* the reaction CoCl2* → CoCl* + Cl* on Co/Si-terminated CoSi(100) precovered with 13.7 Si per nm², 1.17 nm² cell: rev-vdW-DF2 (remark: the saddle has no imaginary mode on a rigid slab) transition-state Co–Cl bond length for the bond being broken 3.56 Å, net atomic Bader charges summed over the adsorbate in the transition state -1.68 e, ΔZPE‡ (forward) -0.01 eV